ordered Mg<sub>0.6</sub>Zn<sub>0.4</sub>S (I4/mmm), Ag on the Mg site (site 2 of 2), 6.67% Ag / DFT-r2SCAN / lattice constant a 3.641 Å / lattice constant c 25.95 Å / mean distance from the doped site to its 6 nearest neighbours 2.650 Å / change in volume per atom 0.831 %
aurostibite (AuSb<sub>2</sub>) / DFT-PBE / lattice constant a 6.781 Å; vs lab value: a = 6.647 Å (pyrite type)
ZrCuSiAs (P4/nmm) / DFT-PBEsol / lattice constant a 3.639 Å / lattice constant c 9.515 Å / density 6.792 g/cm³ / mean distance to the nearest neighbour 2.574 Å / shortest distance between two atoms 2.495 Å; vs lab value: a = 3.674, c = 9.571 Å (ZrCuSiAs type)
ordered Sn<sub>0.25</sub>Si<sub>0.25</sub>Ge<sub>0.5</sub> (I-42d) / DFT-r2SCAN / lattice constant a 5.842 Å / lattice constant c 11.54 Å
WGeSi (I4mm), As on the Si site, 1 in 9 / DFT-PBEsol / lattice constant a 3.263 Å / lattice constant c 8.057 Å / mean distance from the doped site to its 10 nearest neighbours 2.693 Å / change in volume per atom 0.899 %
Hg<sub>2</sub>ZnSeTe<sub>2</sub> (I-4m2) / DFT-PBE / lattice constant a 4.500 Å / lattice constant c 19.15 Å / density 6.857 g/cm³ / mean distance to the nearest neighbour 2.713 Å / shortest distance between two atoms 2.694 Å
YInN<sub>2</sub> (P4/nmm), Sn on the In site, 1 in 8 / DFT-PBE / lattice constant a 3.445 Å / lattice constant c 9.446 Å / mean distance from the doped site to its 6 nearest neighbours 2.351 Å / change in volume per atom 0.398 %
211 MAX phase Zr<sub>2</sub>AlC, B on the C site, 25% B / DFT-r2SCAN / lattice constant a 3.340 Å / lattice constant c 14.65 Å / mean distance from the doped site to its 6 nearest neighbours 2.349 Å / change in volume per atom 1.772 %